{"compound": "PbCd₃S₄", "space_group": "Cc, monoclinic", "method": "PBEsol+D3(BJ)", "electron effective mass m* [m0]": 0.38}
{"compound": "Cs₂AuH₅", "space_group": "I4mm, tetragonal", "method": "HSE06", "electron effective mass m* [m0]": 0.78}
{"compound": "MgPb2SnTe3S", "space_group": "Pm", "method": "mTASK", "electron effective mass m* [m0]": 0.20}
{"compound": "Pb₄Cd₂O₄BrCl₃", "space_group": "P1, triclinic", "system": "(010) in-plane biaxial strain of -1.5%", "method": "LDA", "electron effective mass m* [m0]": 0.44}